Simulation summary

Si–N bond cleavage by F⁻ in the silicon nitride cluster model Si(OH)3-NHSiH3 in aqueous solution, 1 further explicit water, etchant at 1 mol/L, associative path by r2SCAN-D4/SMD//B3LYP-D4 (remark: this method missed its lab check; with so few waters the separated reactants lie too high, so the etchant seems too reactive; ωB97M-V's Si-N barriers are far below those from measured etch rates) → Gibbs energy barrier at 25 °C (largest rise from the reactants or any minimum reached first) 46.4 kJ/mol, log10 of the Eyring rate per bond in s⁻¹ (25 °C, 1 mol/L of etchant) 4.7
aqueous-phase reaction of H2O with the hydrogen-terminated Si10 cage that cleaves the SiH2-Si bond at an edge site representing the (100) surface, +3 explicit H2O, pure H2O, associative, not the lowest path found by ωB97M-V/SMD//B3LYP-D4 (remark: this method missed its lab check; rough, as a constrained structure stands in for a saddle) → Gibbs energy barrier at 25 °C (largest rise from the reactants or any minimum reached first) 125.0 kJ/mol